## As1 Cu1 K2 P1 Rb3 (R-3m, #166), R-3m order with 100% unlike pairs
PBEsol results
volume: 31 Å³ per atom

## Si2H2Cl4 (P21/c)
r2SCAN+rVV10 results
volume: 23 Å³ per atom